F-43m phase of BAs with Te-for-As substitution at 6.25% of the As positions (doping level 2.3×10²¹ cm⁻³), non-SOC calculation, ordered array of neutral impurities, host at its undoped r2SCAN lattice constants; TASK on r2SCAN geometries (remark: the same calculation in HSE06 missed its lab check); calculated change in the band gap (undoped host with as many electrons in jellium): -0.039 eV; optical effective mass (undoped host with as many electrons in jellium): 0.386 m_e; unscreened plasma energy (undoped host with as many electrons in jellium): 2.85 eV
diamond (Fd-3m structure) in which arsenic substitutes for 0.781% of the carbon atoms (1.4×10²¹ impurities per cubic centimeter), non-SOC calculation, ordered array of neutral impurities, host at its undoped r2SCAN lattice constants; TASK on r2SCAN geometries (remark: the same calculation in HSE06 missed its lab check); calculated change in the band gap (undoped host with as many electrons in jellium): -0.009 eV; optical effective mass (undoped host with as many electrons in jellium): 0.385 m_e; unscreened plasma energy (undoped host with as many electrons in jellium): 2.23 eV
P63mc phase of InN incorporating 2.0×10²¹ Si atoms per cm³ in place of 6.25% of its In atoms, non-SOC calculation, ordered array of neutral impurities, host at its undoped r2SCAN lattice constants; LAK on r2SCAN geometries (remark: the same calculation in HSE06 missed its lab check); calculated change in the band gap (undoped host with as many electrons in jellium): -0.041 eV; rise of the absorption edge (undoped host with as many electrons in jellium): 2.250 eV; optical effective mass (undoped host with as many electrons in jellium): 0.556 m_e; unscreened plasma energy (undoped host with as many electrons in jellium): 2.23 eV
BP (F-43m) with Se on 3.12% of the P sites (1.3×10²¹ cm⁻³), periodic array of neutral dopants, at the undoped r2SCAN lattice, no spin-orbit coupling; TASK on r2SCAN geometries (remark: the same calculation in HSE06 missed its lab check); calculated change in the band gap (undoped host with as many electrons in jellium): -0.019 eV; optical effective mass (undoped host with as many electrons in jellium): 0.386 m_e; unscreened plasma energy (undoped host with as many electrons in jellium): 2.19 eV